Calculated properties

Q: What does r²SCAN+rVV10 with HSE06 band edges give for the O interstitial (O(i)) in BiSbTe3 (space group No. 10) (an ordered alloy) (remark: an unsure finite-size correction; a lower state may be missing; spin-orbit coupling matters here, and is left out; this method missed its lab check)?
A: The (−2/0) charge transition level above the VBM is 0.27 eV and the (−2/0) charge transition level below the CBM is 0.34 eV.

Task: estimate the DD-r²SCAN result for Os replacing Zn (Os(Zn)) in B4 ZnO (in its lowest form at each charge) (remark: the spin is unsure; not checked against measurements).
Answer: (+1/+2) charge transition level above the VBM 2.63 eV, pressure derivative of the (+2/+1) level position above the valence-band maximum -15 meV/GPa and d(EC − ET)/dp, +2/+1 level 30 meV/GPa

Task: estimate the r²SCAN with HSE06 band edges result for Ir replacing C (Ir(C)) in Si2CN4 (space group No. 41) (remark: spin-orbit coupling matters here, and is left out; less sure for a partly filled d or f shell; the host's gap may be too narrow).
Answer: (0/+1) charge transition level above the VBM 1.69 eV, donor ionization energy (0/+1) 4.08 eV, acceptor ionization energy (−1/0) 2.56 eV, (−1/0) charge transition level below the CBM 3.21 eV, (−2/−1) charge transition level above the VBM 4.10 eV and (−2/−1) charge transition level below the CBM 1.67 eV

Q: What does r²SCAN with HSE06 band edges give for interstitial Mn in zinc-blende BP (space group F-43m) (remark: a lower state may be missing; less sure for a partly filled d or f shell)?
A: The (0/+1) charge transition level above the VBM is 0.84 eV, the donor ionization energy (0/+1) is 1.12 eV, the acceptor ionization energy (−1/0) is 1.50 eV and the (−1/0) charge transition level below the CBM is 0.46 eV.

Q: What does r²SCAN with HSE06 band edges + a hydrogenic model with r²SCAN's band mass give for Al replacing Mg (Al(Mg)) in MgZn3Se4 (space group No. 215) (an ordered alloy) (remark: the host's gap may be too narrow; this method missed its lab check)?
A: The (0/+1) charge transition level above the VBM is 2.61 eV and the donor ionization energy (0/+1) is 0.03 eV.

Q: What does hybrid DFT (HSE06) give for a substitutional nitrogen impurity (N_O) in an amorphous oxide of In and Ga in the atomic ratio 1:5 (at an O site originally bonded to Ga at 1.86 Å, Ga at 1.89 Å, In at 2.08 Å) (remark: a learned potential made the glass; not checked against measurements, and a related check on crystals missed; one site in one model; includes a lasting rearrangement of the glass)?
A: The (−1/+1) charge transition level above the VBM is 1.63 eV.

Task: estimate the DD-RSH-CAM result for the Mg interstitial (Mg(i)) in stibnite Sb2S3 (remark: a lower state may be missing; this method missed its lab check).
Answer: (0/+2) charge transition level above the VBM 1.32 eV and (0/+2) charge transition level below the CBM 0.49 eV

Task: estimate the hybrid DFT (HSE06) result for an In-on-P antisite defect (In(P)) in ZB InP (net spin 3 μB at charge +1 and 2 μB at charge 0).
Answer: (0/+1) charge transition level above the VBM 0.68 eV and donor ionization energy (0/+1) 0.67 eV

Task: estimate the hybrid DFT (HSE06) result for Sr on Hf's site next to Y on Hf's site in HfZrO4 (space group Pc) (an ordered alloy, in its lowest form at each charge) (remark: the pair may not be bound; its two charges lie on unlike sites or axes; not checked against measurements).
Answer: (−3/−1) charge transition level above the VBM 1.48 eV, pressure derivative of the (-1/-3) level position above the valence-band maximum 10 meV/GPa and d(EC − ET)/dp, -1/-3 level 1 meV/GPa

Task: estimate the hybrid DFT (HSE06) result for the Te–Pt complex (Te(Si)–Pt(Si)) in diamond cubic Si (space group No. 227) (net spin 0 μB at charge +2 and 1 μB at charge +1).
Answer: (+1/+2) charge transition level above the VBM 0.25 eV and (+1/+2) charge transition level below the CBM 0.89 eV

Q: What does hybrid DFT (HSE06) give for the vacancy–La complex (V(O)–La(Zr)) in m-ZrO2 (in its lowest form at each charge) (remark: not checked against measurements)?
A: The (0/+1) charge transition level above the VBM is 3.96 eV, the pressure derivative of the (+1/0) level position above the valence-band maximum is -4 meV/GPa and the d(EC − ET)/dp, +1/0 level is 0 meV/GPa.

Q: What does rev-vdW-DF2 give for Rh_Pt paired with an adjacent V_Se in unsupported monolayer 1T-PtSe2 (remark: such values missed their lab check)?
A: The (0/+1) charge transition level above the VBM is -0.01 eV, the donor ionization energy (0/+1) is 1.32 eV, the ε(+1/0) vs. vacuum is -5.87 eV, the acceptor ionization energy (−1/0) is 0.85 eV, the (−1/0) charge transition level below the CBM is 0.46 eV and the ε(0/-1) vs. vacuum is -5.01 eV.

Task: estimate the DD-r²SCAN result for Sn on Si's site next to a vacancy of Si in alpha-quartz SiO2 (space group P3221) (net spin 0 μB at charge 0 and 1 μB at charge -1) (remark: the same atoms are lower as another defect).
Answer: acceptor ionization energy (−1/0) 4.37 eV and (−1/0) charge transition level below the CBM 6.21 eV

Task: estimate the DD-r²SCAN result for the vacancy–O complex (V(C)–O(C)) in 4H-SiC (on the hexagonal site of C and the quasi-cubic site of C, net spin 0 μB at charge +2 and 1 μB at charge +1).
Answer: (+1/+2) charge transition level above the VBM 1.36 eV and (+1/+2) charge transition level below the CBM 2.15 eV

Task: estimate the DD-r²SCAN result for Pd replacing Sn (Pd(Sn)) in tetragonal rutile SnO2 (net spin 0 μB at charge 0 and 1 μB at charge -1).
Answer: acceptor ionization energy (−1/0) 3.16 eV and (−1/0) charge transition level below the CBM 0.83 eV

Q: What does G0W0 from r²SCAN + r²SCAN relaxation energies give for Pd replacing Ta (Pd(Ta)) in B-Ta2O5 (remark: less sure for a partly filled d or f shell; the host's gap is unsure; not converged with the cell's size; not checked against measurements)?
A: The acceptor ionization energy (−1/0) is 1.02 eV and the (−2/−1) charge transition level above the VBM is 2.68 eV.